First-principles data

rhombohedral KTiTe2(11-20) surface (R-3m, rhombohedral); DFT (r2SCAN); surface energy per unit area: 0.31 J/m^2
tetragonal LiPd2Al(100) surface (I4/mmm, tetragonal); DFT (r2SCAN); surface energy per unit area: 1.39 J/m^2
tetragonal TiIn(101) surface (P4/mmm, tetragonal); DFT (PBEsol); surface energy per unit area: 1.38 J/m^2
monoclinic TlAgS2(11-1) surface (P2/c, monoclinic); DFT (r2SCAN); surface energy per unit area: 0.19 J/m^2
MgTiO2 (R-3m), (10-17) surface; DFT (r2SCAN) (remark: perhaps lowered by a distortion); surface energy per unit area: 1.20 J/m^2
Co2Ga3 (P-3m1), (0001) surface; DFT (r2SCAN); surface energy per unit area: 1.61 J/m^2
monoclinic TiO2(010) surface (C2/c, monoclinic); DFT (r2SCAN); surface energy per unit area: 1.05 J/m^2 [experimental value: TiO2 (rutile, P42/mnm): mean surface energy 2.2 J/m² (anhydrous surface)]
monoclinic Nd2ZrVO6(001) surface (P21/c, monoclinic); DFT (r2SCAN); surface energy per unit area: 1.44 J/m^2
orthorhombic La2SbTe2(010) surface (Ibam, orthorhombic); r²SCAN+rVV10; surface energy per unit area: 0.52 J/m^2
SnSe2 (Pa-3), (201) surface; r²SCAN+rVV10 (remark: perhaps lowered by a distortion); surface energy per unit area: 0.21 J/m^2
CaMn4C4 (I4/m), (110) surface; DFT (r2SCAN); surface energy per unit area: 1.62 J/m^2
Pb2PoS (R-3m), (10-14) surface; r²SCAN+rVV10; surface energy per unit area: 0.34 J/m^2
tetragonal Mn2Co4GeAs(112) surface (P4/mmm, tetragonal); DFT (r2SCAN); surface energy per unit area: 1.85 J/m^2
PrH3 (C2/m), (11-1) surface; DFT (PBEsol); surface energy per unit area: 0.72 J/m^2
Sr21Bi8Br18 (Fm-3m), (100) surface; DFT (r2SCAN); surface energy per unit area: 0.33 J/m^2
tetragonal CsLi2As(312) surface (I41/amd, tetragonal); DFT (r2SCAN) (remark: perhaps lowered by a distortion); surface energy per unit area: 0.28 J/m^2
tetragonal MnFeAl(101) surface (I4mm, tetragonal); DFT (r2SCAN); surface energy per unit area: 1.91 J/m^2
KFeO2 (Pna21), (100) surface; r²SCAN+U; surface energy per unit area: 0.92 J/m^2
tetragonal BaNdV2O6(110) surface (P4/mmm, tetragonal); DFT (r2SCAN); surface energy per unit area: 1.32 J/m^2
monoclinic Bi2Mg8Te5(310) surface (C2, monoclinic); r²SCAN+rVV10; surface energy per unit area: 0.51 J/m^2
cubic HfTcSb(331) surface (F-43m, cubic); DFT (r2SCAN); surface energy per unit area: 1.28 J/m^2
rhombohedral Cs3TlI4(01-18) surface (R-3m, rhombohedral); r²SCAN+rVV10; surface energy per unit area: 0.13 J/m^2
rhombohedral GaBS3(11-23) surface (R-3c, rhombohedral); DFT (r2SCAN) (remark: may be polar); surface energy per unit area: 0.40 J/m^2
NiAs-type CrSe(10-12) surface; r²SCAN+rVV10; surface energy per unit area: 0.74 J/m^2
orthorhombic NiPdO3(310) surface (Cmmm, orthorhombic); DFT (r2SCAN) (remark: perhaps lowered by a distortion); surface energy per unit area: 1.12 J/m^2
orthorhombic LaFeO3(100) surface (Cmcm, orthorhombic); DFT (r2SCAN); surface energy per unit area: 0.83 J/m^2
hexagonal Fe6Si2B(30-31) surface (P-62m, hexagonal); DFT (r2SCAN); surface energy per unit area: 2.40 J/m^2
CoAuO2 (P63/mmc), (20-21) surface, no spin; DFT (r2SCAN) (remark: may be polar); surface energy per unit area: 1.38 J/m^2
rhombohedral W2O3(0001) surface (R-3c, rhombohedral); DFT (r2SCAN); surface energy per unit area: 2.91 J/m^2
orthorhombic LaCo4Ru(221) surface (Cmmm, orthorhombic); DFT (PBEsol); surface energy per unit area: 2.03 J/m^2
Y6FeNi (P21/m), (110) surface; DFT (r2SCAN); surface energy per unit area: 1.12 J/m^2
CaSc2O4 (Fd-3m), (100) surface; DFT (r2SCAN) (remark: may be polar); surface energy per unit area: 1.77 J/m^2